Simulation summary

1. bismuth manganese selenide (BiMnSe$_{3}$) in P2$_{1}$/m, (010) facet, 3.6 Å thick layer: PBEsol+DMFT calculated energy band gap 0.0 eV